formula	symmetry	case	method	remark	result
Sc₂SnP	Cmcm	on the lattice of Sc2GaP	HISS	-	density of states within about 0.2 eV of the Fermi energy 0.252 states/eV per atom
beta-W	-	-	DFT-LDA	doubtful	density of states within about 0.2 eV of the Fermi energy 0.313 states/eV per atom
MgNb₂Ni₃	P4/mmm	+1.6% biaxial strain in the (001) plane, other dimensions held	HSE06 hybrid DFT	-	density of states within about 0.2 eV of the Fermi energy 0.514 states/eV per atom; strain energy per atom 7.801 meV/atom; mean in-plane stress (negative in compression) 5.447 GPa
YOsGe3	I4mm	-	MS2	-	density of states within about 0.2 eV of the Fermi energy 0.338 states/eV per atom
Nb₂Pd	I4/mcm	-	DFT-LDA	-	density of states within about 0.2 eV of the Fermi energy 1.138 states/eV per atom
LaCoAl₅	P4/mmm	at 6 GPa	N12-SX	-	density of states within about 0.2 eV of the Fermi energy 0.204 states/eV per atom
TaIrCu	Imm2	-	DFT-LDA	-	density of states within about 0.2 eV of the Fermi energy 0.536 states/eV per atom; average band velocity magnitude at EF 4.643 10⁵ m/s
Y₃PdAg₂	P4/mmm	-	mBEEF	-	density of states within about 0.2 eV of the Fermi energy 0.679 states/eV per atom
SrNb₂Pt₂	I4/mmm	-	HISS	-	density of states within about 0.2 eV of the Fermi energy 0.696 states/eV per atom
CoGe₂	Pnnm	-	BLYP	-	density of states within about 0.2 eV of the Fermi energy 0.493 states/eV per atom
TiRh₂Pd	P4/mmm	-	r²SCAN-L	-	density of states within about 0.2 eV of the Fermi energy 0.886 states/eV per atom; average band velocity magnitude at EF 3.722 10⁵ m/s
Ca₂MgSi₃	R-3m	-	DFT (PBEsol)	-	density of states within about 0.2 eV of the Fermi energy 0.325 states/eV per atom; isotropic shear modulus μ (Hill approximation) 38.90 GPa; VRH Young's modulus 96.33 GPa; second-order elastic constant C11 102.2 GPa; second-order elastic constant C12 35.98 GPa; second-order elastic constant C13 31.53 GPa